{"formula": "Sn2CrTiO8", "sg": "Immm, No. 71", "xc": "DFT (PBEsol)", "remark": "doubtful: the cell and its end members may not have kept one structure", "enthalpy of mixing ΔH_mix from the Cmmm end members CrSnO4 and TiSnO4 [meV per atom]": 19.98}